First-principles data

1. ordered Cs0.5K0.5ScTe2 (space group C2/m, no. 12): BLYP (remark: doubtful: it includes the strain energy of another functional's geometry) enthalpy of mixing ΔH_mix from the P63/mmc end members CsScTe2 and KScTe2 9.309 meV/atom
2. ordered Cs0.25K0.75ScTe2 (space group Imm2, no. 44): BLYP (remark: doubtful: it includes the strain energy of another functional's geometry) enthalpy of mixing ΔH_mix from the P63/mmc end members CsScTe2 and KScTe2 4.942 meV/atom